First-principles data

Ti7Co6B8 (P6/m) by GGA-PBE => formation energy per atom -0.76 eV per atom
GeHf2N4 (R3m) by SevenNet-0 (machine-learned potential) => formation energy per atom -1.09 eV per atom